Computed values

We ran r2SCAN+rVV10 on a surface O atom (bonded to 2 Hf, and to Hf of the adsorbate; 2.2 Å below the adsorbate-free surface's top heavy atom) beside the adsorbed product of the step O-H* + O-Hf(NMe2)3* → (O)2Hf(NMe2)2* + HNMe2 (earlier: Hf(NMe2)4 binds at O-H and loses NMe2 as HNMe2) on amorphous HfO2 surface at a coverage of 6.7 OH per nm² (0.84 nm⁻² coverage) (remark: one small patch, and a learned potential made the glass; the product may have lower forms) and found that its smallest bond length d(O–Hf) is 1.96 angstrom, its d_max(O–Hf) is 2.01 angstrom and its bond length between surface O and adsorbate Hf is 2.33 angstrom.